Simulation summary

- Fe2Zr3Ge2Si (Cmcm): r²SCAN average energy of a set of vacancies 1.83 eV
- Co4HfSc2Ge2Si2 (Immm): r²SCAN average energy of a set of vacancies 2.13 eV
- In5Zn3Sr2 (Ibam): r²SCAN average energy of a set of vacancies 1.02 eV
- HfTa3Si2 (Fmm2): r²SCAN average energy of a set of vacancies 2.65 eV
- Ti3Al6Ge (Cmmm): GGA-PBEsol average energy of a set of vacancies 1.63 eV
- niobium digermanide (I4/mmm): r²SCAN average energy of a set of vacancies 2.72 eV
- B2 CoAl (Pm-3m): r²SCAN average energy of a set of vacancies 1.71 eV
- Al3CoZrSc (P-3m1): r²SCAN average energy of a set of vacancies 2.23 eV
- Al9Co2Nb8 (P-6m2): r²SCAN average energy of a set of vacancies 2.51 eV
- Zn5Ni2La (Immm): r²SCAN average energy of a set of vacancies 1.19 eV
- AlCu3Lu3Si2 (Cmc2_1): r²SCAN average energy of a set of vacancies 2.05 eV
- Rh4Hf3Si4 (Immm): r²SCAN average energy of a set of vacancies 2.03 eV
- Zn3Zr2Li (P4_332): r²SCAN average energy of a set of vacancies 1.74 eV
- Ni6TiSi (Fm-3m): r²SCAN average energy of a set of vacancies 1.61 eV
- triiron silicide (Pm-3m): r²SCAN average energy of a set of vacancies 1.64 eV
- IrRu2Re (Cmcm): r²SCAN average energy of a set of vacancies 2.97 eV
- WTaSi4 (P6_422): r²SCAN average energy of a set of vacancies 1.58 eV
- AlPtSc (Pnma): HSEsol average energy of a set of vacancies 2.12 eV
- NbTa3Si2 (Cmmm): GGA-PBEsol average energy of a set of vacancies 2.76 eV
- Ni3Zr2Si5 (Ibam): r²SCAN average energy of a set of vacancies 0.04 eV
- Zn3Sr4Si20 (Pm-3n): r²SCAN average energy of a set of vacancies 1.64 eV
- HfZrNi2 (Pmma): r²SCAN average energy of a set of vacancies 2.22 eV
- Al3CuLu2 (R-3m): r²SCAN average energy of a set of vacancies 1.74 eV
- Sc12Co2RuSnSi2 (Immm): r²SCAN average energy of a set of vacancies 2.16 eV